Calculated properties

1. NaAlOSe in Pmm2, on the lattice of AgAlOSe: PBE+D3(BJ) theoretical bandgap 0.0 eV
2. GeScSb3S7 in P3m1, -1% uniaxial strain along [0001]: HSE06 hybrid DFT theoretical bandgap 1.0 eV